Computed values

Cl at the fcc Rh Σ7 (321)[1̄11] symmetric tilt GB (Rh substitutional site, 0.5 Å off the boundary plane, 1 solute/0.81 nm²) was studied in r²SCAN (remark: this method missed its lab check), where its segregation energy from a substitutional site in bulk Rh (negative if bound) equals -1.33 eV.